Computed values

V<sub>2</sub>W in I4/mmm, tetragonal, Cr<sub>V</sub> defect, substitution level 1/18
functional: r²SCAN+rVV10
substitution energy: 0.24 eV

WTi<sub>2</sub>C<sub>2</sub>Si in P3m1, trigonal, Mn<sub>Ti</sub> defect (site 3 of 4), substitution level 1/16
functional: r²SCAN+rVV10
remark: doubtful: the cells may differ in a second way, such as a distortion that only some of them made, so their differences needn't come from the stated change
substitution energy: 1.78 eV